Compound, Space group, System, Theory, Remark, Result
CuNi2O4, P-1, -, r2SCAN meta-GGA, the crystal is unstable, O2 release energy -1.52 eV per molecule
LaNiAs, P63/mmc, -, r2SCAN meta-GGA, -, elastic shear modulus 45 GPa; modulus of elasticity 117 GPa
Nd2Au5Zn5, Pmmm, (120) slab, r2SCAN meta-GGA, -, surface energy γ 1.09 J/m2
Tb(SeO3)F, P21/m, -, HSE06 hybrid DFT, -, volume per atom 17.0 Å³ per atom